CaLa4Te5 in #139, neutral La antisite on the Ca site (La_Ca), 50-atom cell by HSE -> average DOS within approximately ±0.4 eV of the Fermi level 0.463 states/eV per atom
Zr5Ga2C3 in #12, Zn replacing Ga (Zn_Ga), 1 in 6 by r²SCAN -> average DOS within approximately ±0.4 eV of the Fermi level 0.334 states/eV per atom